amorphous phase of In-Ga-Zn-O with 1:2:1 cation stoichiometry, O atom (bonded to 1 In, 2 Ga and 1 Zn; 3.13 Å from the defect) at an O vacancy (charge 0; the missing O was bonded to 1 In, 2 Ga and 1 Zn; nearest metals Ga at 1.6 Å, In at 1.7 Å, Ga at 2.5 Å, Zn at 2.6 Å and In at 3.8 Å) | r2SCAN meta-GGA (remark: not checked against measurements; a learned potential made the glass; with the core hole its sign may differ) | initial-state O 1s binding energy relative to the average for oxygen in the defect-free film: 0.27 eV | initial-state chemical shift of the O 1s XPS binding energy from the same atom's defect-free value: 0.04 eV
amorphous phase of In-Ga-Zn-O with 2:1:1 cation stoichiometry, O atom (of a hydroxyl; neighbours Zn at 2.05 Å (which has 4 O), In at 2.23 Å (6 O), In at 2.25 Å (6 O); H at 0.979 Å; 0.98 Å from the defect) at interstitial H (charge -1; as a hydroxyl; nearest metals In at 2.6 Å, Zn at 2.6 Å, In at 2.6 Å, In at 2.6 Å and Zn at 2.7 Å) | r2SCAN meta-GGA (remark: not checked against measurements; a learned potential made the glass; it may ionize in a larger cell; metals trap two of the electrons, and in HSE06 such forms are almost never as stable as charge +1; without the cell's charged background, about 0.2 eV higher per unit of positive charge; with the core hole its sign may differ) | initial-state O 1s binding energy relative to the average for oxygen in the defect-free film: 0.83 eV | initial-state chemical shift of the O 1s XPS binding energy from the same atom's defect-free value: 0.87 eV
amorphous In-Ga mixed oxide with a molar In-to-Ga ratio of 2:1, O atom (bonded to 4 In; 3.24 Å from the defect) at interstitial H (charge +1; as a hydroxyl; nearest metals Ga at 2.3 Å, Ga at 2.5 Å, In at 2.7 Å, In at 3.1 Å and In at 3.3 Å) | r2SCAN meta-GGA (remark: not checked against measurements; a learned potential made the glass; includes a lasting rearrangement of the glass; without the cell's charged background, about 0.2 eV higher per unit of positive charge; with the core hole its sign may differ) | initial-state O 1s binding energy relative to the average for oxygen in the defect-free film: 0.24 eV | initial-state chemical shift of the O 1s XPS binding energy from the same atom's defect-free value: 0.19 eV
amorphous In-Ga-Zn oxide (In:Ga:Zn = 5:1:3), O atom (bonded to 2 In and 1 Zn; to 1 In and 2 Zn without the defect; 2.71 Å from the defect) at an O vacancy holding two H (charge 0; as two H on metals; the missing O was bonded to 3 In and 1 Zn; nearest metals In at 2.0 Å, In at 2.5 Å, Zn at 2.5 Å, In at 2.7 Å and In at 2.8 Å) | r2SCAN meta-GGA (remark: not checked against measurements; a learned potential made the glass; includes a lasting rearrangement of the glass; with the core hole its sign may differ) | initial-state O 1s binding energy relative to the average for oxygen in the defect-free film: -0.20 eV | initial-state chemical shift of the O 1s XPS binding energy from the same atom's defect-free value: 0.14 eV